{"compound": "4Hb-tantalum(IV) sulfide", "method": "v2-sregTM", "average DOS within approximately ±0.4 eV of the Fermi level [states/eV per atom]": 0.518}
{"compound": "SnSb11", "space_group": "P3m1, no. 156", "system": "bismuth atom occupying a tin lattice site (Bi_Sn), 1-in-4 replacement", "method": "DFT (PBEsol)", "average DOS within approximately ±0.4 eV of the Fermi level [states/eV per atom]": 0.286}